Computed values

We ran r2SCAN+rVV10 shifted to the HSE06 gap on YCaCsCl6 in P312, trigonal and found that its zero-frequency electronic refractive index is 1.60, its optical dielectric constant is 2.56, its 589 nm refractive index is 1.62, its birefringence Δn at long wavelengths is 0.004, its Δn at 589 nm is 0.004 and its constringence is 44.
We ran r2SCAN shifted to the HSE06 gap on LaNa9Si4S12 in C2, monoclinic and found that its zero-frequency electronic refractive index is 2.07, its optical dielectric constant is 4.29, its 589 nm refractive index is 2.15, its birefringence Δn at long wavelengths is 0.089, its Δn at 589 nm is 0.101 and its constringence is 19.